DFT results

Compound; Symmetry; Method; Remark; Result; experiment
skippenite (Bi2TeSe2); R-3m; phonons at Γ and the response to a field (r2SCAN+rVV10); -; "static permittivity, as AMSET was given it 73.2; polar phonon's effective energy 18 meV"; -
Mg2PdAgGeSb; Pmm2; r2SCAN+rVV10; -; "shear modulus 29 GPa; Young's modulus 77 GPa"; -
rock-salt MgS; Fm-3m; GW (G0W0 from r2SCAN); -; theoretical band gap 4.8 eV; -
rutile molybdenum dioxide; -; r2SCAN+U; -; "density 6.13 g/cm³; energy above competing phases -94 meV/atom; states at Fermi level 0.10 per eV per atom"; MoO2 (distorted rutile, P21/c): density 6.47 g/cm³
Sr2TiVO6; I4/mmm; r2SCAN+U; without LO-TO splitting; highest zone-center phonon frequency 830 cm⁻¹; -
Zr-Ir compound ZrIr; Cmcm; r²SCAN; -; "shear modulus 70 GPa; Young's modulus 188 GPa"; -
magnesium cadmium selenide (Mg3CdSe4); P-43m; r2SCAN+rVV10; -; "shear modulus 16 GPa; Young's modulus 44 GPa"; -
Nb2I5Br; Pmmn; r2SCAN+rVV10; -; bulk modulus 15 GPa; -
Ir3AlSi3; P41212; r²SCAN; -; volume 15 Å³ per atom; -
potassium copper selenide (K2Cu3Se3); P6_3/mcm; r2SCAN+rVV10; -; "width of the clear window above the lowest plasmon 1.73 eV; width of the hyperbolic range of photon energy 1.10 eV; chroma C* 15; lightness L* 32; redness a* -1; yellowness b* -15"; -
scandium thallium carbide (Sc2TlC); R-3m; r²SCAN; -; volume 19 Å³ per atom; -
La3AlPo6 (110) surface; Cmc2_1; r²SCAN; -; surface energy 0.3 J/m²; -